FeNi8Au2 [C2/m] by r2SCAN-L (remark: doubtful: it includes the strain energy of another functional's geometry) -> energy of formation 0.06 eV per atom
BaIn6Si2 [P4/mmm, tetragonal] by PET-OMAD-S (machine-learned potential) -> lowest optical phonon at the zone centre (negative if imaginary) 24.51 cm⁻¹
ZrNi2In3 [P6/mmm, hexagonal] by DFT-HSE06 -> theoretical band gap 0.00 eV
cobalt distannide [I4/mcm, tetragonal] by DFT (LDA) -> theoretical band gap 0.00 eV